Computed values

RuO4 adsorbed on α-cristobalite SiO2(101) with 4.9 Si-CH3 per nm², coverage 0.61 per nm², intact by RPA+rSE@PBEsol//r²SCAN+rVV10 (remark: not checked against measurements; at best metastable, as a reacted form is lower in r2SCAN+rVV10) => energy of adsorption, negative when adsorption is favorable -0.33 eV
ScI₃* on ScSi(010) (Sc/Si termination, cell with c < a < b) by RPBE//rev-vdW-DF2 (remark: the same calculation in rev-vdW-DF2 missed its lab check) => E_ad (negative = bound) -2.90 eV, E_form (ref. Sc(s), HI(g), H₂(g)) -7.02 eV
HCl on the bare (11-20) face of 4H-SiC, coverage 0.93 per nm², intact by r²SCAN+rVV10 (remark: this method missed its lab check; at best metastable, as a reacted form is lower in r2SCAN+rVV10) => energy of adsorption, negative when adsorption is favorable -0.51 eV
H₂O adsorbate on a bare β-Ga₂O₃(010) slab, coverage 0.73 per nm², intact by rev-vdW-DF2//r²SCAN+rVV10 (remark: the surface is metastable, as it has a lower form) => energy of adsorption, negative when adsorption is favorable -1.53 eV
H2 adsorbed on Si-terminated NiSi2(111) by r²SCAN+rVV10//rev-vdW-DF2 (remark: the same calculation in rev-vdW-DF2 missed its lab check) => E_ad (negative = bound) -0.04 eV
adsorption structure of CHF₃ on bare, non-hydroxylated m-ZrO₂(-111), coverage 0.75 per nm², intact by r²SCAN+rVV10 (remark: not checked against measurements) => energy of adsorption, negative when adsorption is favorable -0.73 eV
NH₂ adsorbed on a bare MgO(100) slab, coverage 0.71 per nm², intact by r²SCAN+rVV10 (remark: not checked against measurements) => energy of adsorption, negative when adsorption is favorable -0.68 eV
HCN adsorbed on Si/Ti-terminated C54-TiSi2(131) (axes a < b < c) by optB88-vdW//rev-vdW-DF2 (remark: the same calculation in rev-vdW-DF2 missed its lab check; the surface itself rearranges) => E_ad (negative = bound) -2.12 eV, formation energy w.r.t. CH₄(g) + NH₃(g) + H₂(g) 0.98 eV